Simulation summary

compound & case & functional & remark & result \\
\hline
V_Si near the fully strained Si$_{0.75}$Ge$_{0.25}$/Si(001) heterointerface & d$_{int}$ = 0.7 Å in Si$_{0.75}$Ge$_{0.25}$ (interface #1), 1NN shell: 1 Ge, 3 Si & r2SCAN & one site in one model; the same calculation in HSE06 missed its lab check & (0/-1) charge transition level above the VBM of Si$_{0.75}$Ge$_{0.25}$ 0.26 eV; (-1/-2) charge transition level above the VBM of Si$_{0.75}$Ge$_{0.25}$ 0.46 eV \\
a Si dangling bond (backed by two Ge and one Si) near the interface of HfO2/SiO2 on Si0.75Ge0.25(001) strained to Si & 0.6 Å into the Si0.75Ge0.25 from interface 4, the lower (001) face of Si0.75Ge0.25 against SiO2 & HISS & one site in one model; one charge is only metastable; the same calculation in HSE06 failed its lab check on Si and SiC & (+1/0) charge transition level above the VBM of Si$_{0.75}$Ge$_{0.25}$ -0.25 eV \\
SiO2 on Si0.75Ge0.25(110) strained to Si & Si dangling bond (backed by three Si, a centre of the Pb family) near the interface, 1.0 Å into the Si0.75Ge0.25 from interface 1 & HSE06 & one site in one model; one charge is only metastable; this method failed its lab check on Si and SiC & (+1/0) charge transition level above the VBM of Si$_{0.75}$Ge$_{0.25}$ -0.16 eV \\